the gas-phase dissociative electron attachment e⁻ + Ti(C5Me5) → Ti⁻ + C5Me5 by PBE0-D3(BJ)//ωB97X-D3(BJ) (remark: not checked against measurements; a ground state's spin is unsure) → thermochemical threshold energy at 0 K 3.17 eV
3C-SiC [F-43m], O on C's site next to a vacancy of Si, 3C polytype, charge 0, spin 1, about C3v symmetry, nucleus: C with 4 Si at 1.88 to 1.91 Å, 2.98 Å from the atom with the most spin, mean of 6 alike by PBEsol on HSE06 geometries → isotropic ¹³C hyperfine coupling a 5.90 MHz, axial ¹³C hyperfine coupling b (A∥ = a + 2b) 1.85 MHz, net spin on the atom (in its Voronoi cell) 0.034 electrons